Relaxed structures from a DFT study of Bi on As's site at the As core of the 90° Shockley partial in GaAs (F-43m)

They can include metastable forms and reference structures, such as a clean host or a free molecule. Learned potentials proposed many of the starting structures, and made any amorphous part.

The defect in the dipole's cell (As287BiGa288, charge -2), relaxed in r2SCAN:
576
Lattice="19.6274 -19.6999 0.0151 21.968 19.6999 -0.0305 0 0 16.0337" pbc="T T T"
Ga 22.716 -15.997 0.011
As 22.618 -13.541 0.009
Ga 17.992 -12.714 0.011
Ga 24.899 -12.681 0.004
As 10.973 -10.263 0.017
As 17.964 -10.253 0.01
As 24.868 -10.241 0.005
Ga 20.284 -9.436 0.01
As 20.318 -6.979 0.013
As 27.179 -7.007 0.008
Ga 22.634 -6.152 0.011
Ga 29.478 -6.227 0.023
Ga 8.594 -6.115 0.015
Ga 15.698 -6.143 0.004
As 29.502 -3.796 0.023
As 8.503 -3.658 0.016
As 15.825 -3.687 0.001
As 22.747 -3.698 0.017
Ga 3.813 -2.864 0.011
Ga 18.185 -2.873 0.008
Ga 25.063 -2.86 0.005
As 18.523 -0.429 0.009
As 25.375 -0.418 0.006
Ga 1.127 0.416 0.023
Ga 20.844 0.417 -0.002
As 28.127 2.82 0
As 35.43 2.811 -0.004
As 21.138 2.867 0.007
As 14.357 3 -0.004
Ga 30.533 3.575 0.043
Ga 16.64 3.746 0.005
Ga 23.474 3.699 0.006
Ga 37.736 3.702 -0.018
As 30.587 6.081 0.013
As 16.711 6.18 0.005
As 23.581 6.158 0.004
Ga 32.924 6.94 -0.011
Ga 19.004 6.99 0
Ga 25.912 6.975 0.008
As 12.131 9.419 -0.016
As 19.024 9.436 -0.003
As 25.945 9.438 -0.001
Ga 14.432 10.208 0.016
Ga 21.321 10.263 -0.008
Ga 28.271 10.263 0.003
As 14.406 12.642 0.041
As 21.283 12.717 -0.017
As 28.245 12.728 -0.011
Ga 16.687 13.473 -0.021
Ga 23.584 13.544 -0.017
As 23.479 15.998 -0.027
Ga 31.828 -3.205 0.122
As 3.465 -0.413 0.08
Ga 7.911 0.401 0.058
Ga 13.883 0.618 0.276
Bi 32.25 -0.595 0.577
Ga 11.641 0.612 1.308
As 34.786 -0.596 1.772
Ga 12.175 -6.051 1.944
As 12.238 -3.568 1.855
As 10.966 2.933 1.899
Ga 8.702 7.015 1.95
As 16.979 -16.82 2.005
Ga 19.28 -15.987 2.013
As 19.166 -13.534 2.012
As 26.043 -13.504 1.992
Ga 14.46 -12.752 2.013
Ga 21.471 -12.715 2.012
As 14.459 -10.267 2.009
As 21.435 -10.26 2.012
As 28.305 -10.256 1.993
Ga 30.617 -9.504 2.005
Ga 9.813 -9.391 2.023
Ga 16.794 -9.437 2.016
Ga 23.737 -9.43 2.013
As 30.609 -7.082 2.01
As 16.833 -6.969 2.023
As 23.763 -6.979 2.015
As 9.826 -6.897 2.014
Ga 19.17 -6.156 2.019
Ga 26.069 -6.165 2.01
As 5.028 -3.666 2.024
As 19.292 -3.697 2.029
As 26.155 -3.711 2.011
Ga 35.125 -3.009 1.989
Ga 21.628 -2.862 2.018
Ga 28.464 -2.91 2.027
Ga 14.68 -2.811 1.985
As 21.914 -0.412 2.025
As 28.657 -0.441 1.985
Ga 17.494 0.405 2.041
Ga 24.251 0.429 1.994
Ga 39.313 0.427 1.974
As 4.236 2.873 2
As 17.714 2.861 2.01
As 24.617 2.873 2.014
Ga 34.143 3.558 2.002
Ga 20.017 3.694 2.014
Ga 26.997 3.67 2.014
Ga 6.489 3.756 1.963
Ga 13.209 3.821 1.973
As 27.078 6.143 2.013
As 34.089 6.066 1.99
As 13.268 6.239 2.003
As 20.127 6.15 2.006
Ga 29.429 6.941 2.022
Ga 15.576 6.979 2.008
Ga 22.436 6.984 2.007
As 15.584 9.412 2.014
As 22.472 9.443 2
As 29.458 9.432 2.005
Ga 17.872 10.239 2.002
Ga 24.786 10.273 2.001
As 17.836 12.684 1.993
As 24.762 12.734 1.992
Ga 20.119 13.522 1.989
Ga 27.079 13.573 1.996
As 20.015 15.973 1.974
Ga 22.292 16.814 1.977
As 21.993 19.272 1.988
Ga 32.905 -6.316 2.103
Ga 7.347 -2.789 2.063
As 15.203 -0.401 2.066
Ga 4.658 0.426 2.068
As 31.663 2.807 2.129
As 32.875 -3.894 2.186
As 7.04 -0.335 2.205
Ga 30.865 0.48 2.559
As 11.753 -0.361 3.637
Ga 35.761 0.403 3.842
Ga 11.19 -2.749 3.916
As 38.132 -0.429 3.92
Ga 9.855 3.804 3.929
As 9.844 6.235 3.946
As 20.438 -16.824 4.017
Ga 22.728 -15.994 4.022
As 15.673 -13.544 4.012
As 22.616 -13.543 4.017
Ga 17.994 -12.72 4.014
Ga 24.907 -12.719 4.011
As 10.977 -10.258 4.023
As 17.967 -10.261 4.016
As 24.863 -10.274 4.014
Ga 27.159 -9.473 4.003
Ga 13.3 -9.389 4.005
Ga 20.285 -9.442 4.016
As 20.321 -6.986 4.018
As 27.154 -7.042 4.012
As 13.319 -6.899 3.985
Ga 29.465 -6.329 4.011
Ga 22.634 -6.155 4.017
Ga 15.676 -6.111 4.026
Ga 8.672 -6 4.025
As 29.442 -3.916 4.009
As 36.247 -3.776 4.009
As 22.747 -3.701 4.019
As 15.77 -3.645 4.038
As 8.7 -3.492 4.031
Ga 3.789 -2.875 4.017
Ga 18.152 -2.854 4.031
Ga 25.062 -2.877 4.015
As 3.458 -0.419 4.021
As 25.293 -0.422 4.025
Ga 1.142 0.422 4.001
Ga 27.594 0.391 3.98
As 28.131 2.827 4.047
As 35.422 2.847 3.983
As 14.281 2.869 3.962
As 21.143 2.87 4.02
As 7.571 3 3.993
Ga 16.58 3.674 4.007
Ga 23.476 3.706 4.016
Ga 37.75 3.696 3.971
As 16.683 6.127 4.009
As 23.591 6.168 4.011
Ga 32.934 6.946 4.003
Ga 12.136 7.017 4.007
Ga 18.982 6.957 4.009
Ga 25.922 6.993 4.01
As 12.13 9.44 4.012
As 19.013 9.409 4.003
As 25.967 9.463 4.003
Ga 14.445 10.178 4.03
Ga 21.31 10.248 4.004
Ga 28.298 10.306 4.001
As 21.276 12.703 3.994
As 28.305 12.79 3.994
Ga 16.696 13.478 4.006
Ga 23.575 13.532 3.994
As 23.463 15.986 3.984
Ga 18.86 16.814 3.971
As 18.494 -0.411 4.096
Ga 14.051 0.395 4.055
Ga 20.834 0.42 4.057
Ga 30.55 3.648 4.127
As 30.58 6.128 4.068
As 14.436 12.599 4.059
Ga 31.663 -3.056 4.173
Ga 8.075 0.612 4.292
As 31.1 -0.653 4.753
Ga 10.311 0.603 5.332
As 28.83 -0.619 5.835
As 34.814 -0.473 5.866
Ga 39.27 0.416 5.938
As 10.938 2.926 5.911
As 16.958 -16.828 6.013
Ga 19.266 -15.999 6.02
As 19.157 -13.541 6.023
As 26.042 -13.5 6.03
Ga 14.503 -12.705 6.017
Ga 21.465 -12.723 6.023
As 21.428 -10.267 6.023
As 28.308 -10.256 6.007
As 14.481 -10.235 6.006
Ga 30.611 -9.478 6.032
Ga 9.815 -9.39 6.028
Ga 16.812 -9.425 6.019
Ga 23.73 -9.441 6.017
As 30.603 -7.051 6.038
As 16.851 -6.965 6.016
As 23.752 -6.993 6.023
As 9.826 -6.898 6.028
Ga 19.184 -6.154 6.023
Ga 26.059 -6.199 6.022
Ga 12.173 -6.052 6.01
As 26.118 -3.755 6.027
As 5.003 -3.696 6.013
As 19.31 -3.699 6.023
As 12.226 -3.565 6.009
Ga 28.42 -3.027 6.006
Ga 21.647 -2.866 6.03
Ga 35.083 -2.937 5.984
Ga 7.308 -2.809 6.014
As 21.959 -0.418 6.046
Ga 24.274 0.437 6.047
As 4.232 2.879 6.015
As 17.691 2.859 6.022
As 24.608 2.883 6.028
Ga 13.229 3.715 5.977
Ga 20.008 3.684 6.021
Ga 26.969 3.698 6.022
Ga 34.236 3.685 6.021
Ga 6.496 3.76 6.022
As 20.121 6.144 6.016
As 13.254 6.163 5.997
As 27.07 6.164 6.022
As 34.151 6.152 6.003
Ga 15.559 6.942 6.015
Ga 8.707 7.008 5.968
Ga 22.433 6.975 6.014
Ga 29.409 6.995 6.043
As 15.585 9.376 6.024
As 22.469 9.433 6.008
As 29.449 9.468 6.018
Ga 17.872 10.218 6.008
Ga 24.783 10.259 6.007
As 17.846 12.663 6
As 24.753 12.717 5.998
Ga 20.122 13.527 5.995
Ga 27.066 13.551 5.993
As 20.016 15.983 5.981
Ga 22.294 16.825 5.987
As 21.996 19.286 5.972
Ga 32.905 -6.296 6.057
As 32.872 -3.866 6.1
Ga 14.636 -2.782 6.066
As 6.758 -0.399 6.096
Ga 4.48 0.417 6.057
Ga 17.313 0.415 6.094
As 31.907 2.83 6.107
As 14.92 -0.332 6.21
Ga 32.572 0.435 6.337
As 10.201 -0.385 7.639
Ga 10.814 -2.773 7.916
Ga 35.905 0.356 7.88
Ga 9.87 3.776 7.931
As 20.43 -16.825 8.027
Ga 22.719 -15.994 8.029
As 15.674 -13.538 8.025
As 22.621 -13.537 8.027
Ga 17.994 -12.714 8.029
Ga 24.903 -12.674 8.021
As 10.978 -10.251 8.035
As 17.966 -10.252 8.028
As 24.877 -10.232 8.023
Ga 13.311 -9.416 8.015
Ga 20.287 -9.434 8.029
Ga 27.181 -9.429 8.012
As 20.324 -6.976 8.032
As 27.201 -6.985 8.026
As 13.353 -6.942 7.993
Ga 29.508 -6.196 8.042
Ga 8.595 -6.113 8.034
Ga 15.701 -6.14 8.023
Ga 22.643 -6.149 8.032
As 36.23 -3.785 7.98
As 8.504 -3.656 8.035
As 15.829 -3.684 8.021
As 22.763 -3.691 8.036
As 29.561 -3.747 8.037
Ga 3.814 -2.863 8.03
Ga 18.19 -2.87 8.033
Ga 25.088 -2.863 8.038
As 18.531 -0.426 8.038
As 25.484 -0.419 7.978
As 38.226 -0.437 7.963
Ga 1.124 0.417 8.038
Ga 20.856 0.417 8.04
Ga 27.875 0.416 7.984
As 35.437 2.811 8.004
As 7.627 2.882 8.003
As 21.138 2.868 8.03
As 28.179 2.86 7.997
As 14.355 3 8.014
Ga 16.64 3.745 8.025
Ga 23.472 3.702 8.034
Ga 37.743 3.698 8
As 30.594 6.12 8.024
As 9.838 6.209 7.967
As 16.712 6.177 8.024
As 23.58 6.16 8.025
Ga 12.135 6.988 7.998
Ga 19.003 6.99 8.02
Ga 25.911 6.974 8.03
Ga 32.936 6.956 8.011
As 12.129 9.419 8.011
As 19.025 9.436 8.018
As 25.945 9.438 8.018
Ga 14.438 10.183 8.019
Ga 21.321 10.264 8.011
Ga 28.267 10.274 8.024
As 14.421 12.609 8.033
As 21.285 12.718 8.003
As 28.244 12.735 8.008
Ga 16.69 13.473 7.991
Ga 23.585 13.545 8.002
As 23.48 15.999 7.992
Ga 18.852 16.8 7.982
As 3.463 -0.412 8.096
Ga 7.913 0.401 8.076
Ga 30.587 3.632 8.064
Ga 31.88 -3.024 8.154
Ga 13.88 0.619 8.296
As 32.413 -0.628 8.531
Ga 11.639 0.612 9.327
As 34.703 -0.607 9.769
As 12.238 -3.567 9.872
As 10.965 2.933 9.917
As 16.975 -16.823 10.024
Ga 19.276 -15.988 10.032
As 19.167 -13.533 10.03
As 26.043 -13.5 10.01
Ga 14.462 -12.752 10.031
Ga 21.472 -12.712 10.03
As 14.463 -10.265 10.026
As 21.441 -10.256 10.03
As 28.302 -10.25 10.013
Ga 30.607 -9.487 10.028
Ga 9.815 -9.388 10.043
Ga 16.797 -9.435 10.034
Ga 23.743 -9.423 10.031
As 30.598 -7.062 10.042
As 16.84 -6.965 10.041
As 23.777 -6.972 10.033
As 9.827 -6.895 10.032
Ga 19.178 -6.152 10.038
Ga 26.084 -6.152 10.032
Ga 12.176 -6.049 9.962
As 5.027 -3.666 10.043
As 19.309 -3.692 10.047
As 26.187 -3.699 10.039
Ga 35.093 -3.025 9.997
Ga 21.651 -2.856 10.043
Ga 14.681 -2.809 10.003
As 21.99 -0.41 10.037
Ga 24.367 0.416 10.023
Ga 39.287 0.422 9.982
As 4.237 2.875 10.018
As 17.713 2.864 10.03
As 24.639 2.87 10.025
Ga 34.135 3.551 10.007
Ga 20.017 3.697 10.034
Ga 27.017 3.656 10.043
Ga 6.489 3.759 9.981
Ga 13.208 3.822 9.991
As 27.088 6.135 10.024
As 34.096 6.064 10.004
As 13.268 6.239 10.021
As 20.126 6.153 10.026
Ga 8.7 7.02 9.968
Ga 15.576 6.978 10.026
Ga 22.436 6.985 10.028
Ga 29.432 6.955 10.041
As 15.585 9.409 10.029
As 22.472 9.444 10.019
As 29.458 9.442 10.021
Ga 17.869 10.245 10.019
Ga 24.786 10.273 10.019
As 17.831 12.692 10.011
As 24.762 12.734 10.011
Ga 20.115 13.525 10.004
Ga 27.078 13.574 10.017
As 20.007 15.975 9.99
Ga 22.284 16.816 9.991
As 21.975 19.274 9.994
Ga 32.907 -6.347 10.065
As 32.877 -3.951 10.141
Ga 28.504 -2.903 10.052
Ga 7.347 -2.789 10.082
As 15.202 -0.4 10.085
As 28.779 -0.45 10.05
Ga 4.658 0.427 10.084
Ga 17.491 0.407 10.062
As 31.687 2.781 10.088
As 7.04 -0.334 10.222
Ga 31.057 0.377 10.261
As 11.75 -0.361 11.654
Ga 11.189 -2.749 11.933
As 38.131 -0.43 11.938
Ga 35.73 0.361 11.893
Ga 9.855 3.806 11.946
As 20.437 -16.822 12.034
Ga 22.728 -15.99 12.039
As 15.668 -13.553 12.029
As 22.62 -13.537 12.034
Ga 17.988 -12.723 12.032
Ga 24.911 -12.706 12.029
As 10.98 -10.263 12.039
As 17.968 -10.262 12.033
As 24.875 -10.257 12.032
Ga 13.3 -9.389 12.021
Ga 20.288 -9.439 12.033
Ga 27.17 -9.441 12.023
As 20.331 -6.982 12.035
As 27.183 -7.004 12.035
As 13.321 -6.899 12.001
Ga 29.484 -6.222 12.044
Ga 15.677 -6.11 12.042
Ga 22.647 -6.145 12.037
Ga 8.672 -6.001 12.043
As 36.228 -3.754 12.032
As 22.778 -3.692 12.038
As 8.699 -3.493 12.048
Ga 3.785 -2.874 12.033
Ga 18.157 -2.852 12.044
As 32.294 -0.67 11.99
As 3.453 -0.419 12.032
Ga 1.136 0.422 12.008
As 35.399 2.821 11.996
As 14.281 2.87 11.979
As 21.152 2.868 12.031
As 7.572 3.001 12.01
Ga 16.578 3.68 12.026
Ga 23.489 3.697 12.032
Ga 37.725 3.681 11.989
As 16.681 6.134 12.03
As 9.844 6.237 11.962
As 23.596 6.162 12.024
Ga 32.937 6.939 12.017
Ga 12.135 7.023 12.022
Ga 18.979 6.962 12.027
Ga 25.928 6.986 12.023
As 12.129 9.447 12.026
As 19.009 9.414 12.02
As 25.969 9.458 12.017
Ga 14.445 10.187 12.04
Ga 21.307 10.251 12.021
Ga 28.3 10.303 12.022
As 21.271 12.706 12.011
As 28.306 12.788 12.013
Ga 16.684 13.499 12.02
Ga 23.571 13.533 12.01
As 23.458 15.987 11.998
Ga 18.85 16.819 11.986
As 29.498 -3.794 12.072
As 15.774 -3.644 12.053
Ga 31.768 -3.004 12.118
Ga 25.101 -2.857 12.053
As 18.511 -0.41 12.103
As 25.435 -0.415 12.052
Ga 14.048 0.396 12.07
Ga 20.86 0.416 12.055
As 28.154 2.825 12.066
Ga 30.551 3.629 12.093
As 30.589 6.115 12.06
As 14.429 12.606 12.054
Ga 27.81 0.355 12.169
Ga 8.074 0.613 12.309
Ga 10.31 0.604 13.349
Ga 39.285 0.414 13.947
As 10.939 2.927 13.927
As 16.951 -16.83 14.029
Ga 19.26 -15.999 14.036
As 19.158 -13.54 14.039
As 26.043 -13.499 14.046
Ga 14.492 -12.715 14.032
Ga 21.465 -12.718 14.039
As 21.434 -10.261 14.039
As 28.308 -10.252 14.022
As 14.478 -10.242 14.022
Ga 30.608 -9.464 14.042
Ga 9.815 -9.397 14.043
Ga 16.808 -9.429 14.034
Ga 23.736 -9.426 14.033
As 16.85 -6.968 14.031
As 23.769 -6.976 14.041
As 9.826 -6.903 14.044
Ga 19.184 -6.155 14.036
Ga 26.077 -6.155 14.04
Ga 12.172 -6.054 14.025
As 5.001 -3.697 14.028
As 19.312 -3.701 14.034
As 12.225 -3.566 14.025
Ga 21.65 -2.866 14.037
Ga 35.083 -2.898 14.026
Ga 7.306 -2.81 14.03
As 21.97 -0.42 14.044
As 34.829 -0.444 13.984
Ga 24.294 0.422 14.033
As 4.232 2.88 14.031
As 17.692 2.86 14.035
As 24.62 2.874 14.04
Ga 13.229 3.717 13.992
Ga 20.012 3.683 14.031
Ga 26.985 3.697 14.042
Ga 34.208 3.651 14.032
Ga 6.495 3.761 14.038
As 20.122 6.144 14.029
As 34.143 6.13 14.021
As 13.255 6.165 14.01
As 27.073 6.162 14.036
Ga 8.707 7.011 13.982
Ga 15.555 6.957 14.035
Ga 22.436 6.973 14.027
As 15.576 9.396 14.047
As 22.469 9.432 14.022
As 29.454 9.45 14.033
Ga 17.867 10.227 14.023
Ga 24.783 10.257 14.021
As 17.836 12.671 14.013
As 24.751 12.716 14.012
Ga 20.115 13.53 14.012
Ga 27.065 13.549 14.01
As 20.009 15.984 13.996
Ga 22.289 16.825 14.002
As 22.007 19.286 13.985
As 30.603 -7.038 14.051
Ga 32.912 -6.296 14.065
As 32.886 -3.884 14.09
As 26.181 -3.711 14.056
Ga 14.636 -2.782 14.079
Ga 28.466 -2.816 14.06
As 29.08 -0.47 14.079
As 6.755 -0.399 14.111
Ga 4.476 0.417 14.07
Ga 17.316 0.415 14.098
Ga 32.389 0.426 14.085
As 31.853 2.839 14.082
Ga 29.419 6.968 14.052
As 14.922 -0.332 14.221
As 10.2 -0.385 15.656
Ga 10.813 -2.774 15.931
Ga 27.735 0.359 15.9
Ga 35.987 0.376 15.926
Ga 9.87 3.776 15.946
As 20.427 -16.827 16.042
As 15.672 -13.536 16.041
Ga 13.306 -9.423 16.03
Ga 27.17 -9.445 16.027
As 13.349 -6.948 16.008
As 36.233 -3.79 16.003
As 38.282 -0.436 15.989
As 7.627 2.882 16.018
As 9.839 6.21 15.981
Ga 12.137 6.989 16.011
Ga 18.854 16.799 16.005
